compound & symmetry & case & expt. & method & remark & theoretical VBM–CBM gap [eV] \\
\hline
FePdS2 & P-6m2 & at 16 GPa & - & HISS & - & 0.0 \\
C₆H₁₈B₃Cl₆N₃Ge₃ & R3c & at the lattice parameters of C₆H₁₈B₃Cl₆N₃Si₃ & - & LAK & - & 5.3 \\
ordered Mo₀.₅W₀.₅O₃ & P4mm & - & - & DFT (LDA) & doubtful: the gap is so narrow that the bands may be crossed or inverted & 0.1 \\
K₂SrPbSn₂O₇ & P3 & - & - & hybrid DFT (HSE06) & - & 4.2 \\
gamma′-trinickel aluminide & - & - & band gap 0 eV (Cu3Au type, a metal, no gap) & HSE03 & - & 0.0 \\
NbW7 & P4/mmm & at 16 GPa & - & DFT-PBEsol & - & 0.0 \\
Hf-Rh compound HfRh₅ & Cmmm & P = 6 GPa & - & OFR2 & - & 0.0 \\
PbPdSe2O6 & C2/c & - & - & DD-RSH-CAM & - & 4.5 \\
NbPt & Pnma & - & NbPt (phase not stated): band gap 0 eV (a metal, no gap) & hybrid DFT (HSE06) & - & 0.0 \\
Rh-Zn-Bi compound Rh₄Zn₃Bi & I4/mmm & - & - & r2SCAN+SOC & - & 0.0 \\
1T-HfTe2 & P-3m1 & +3.6% shear strain between [11-20] and [0001] & - & HSE06+D3(BJ) & - & 0.0 \\
CaN₆ (calcium nitride) & P2₁/m & - & - & SOGGA11-X & - & 6.6 \\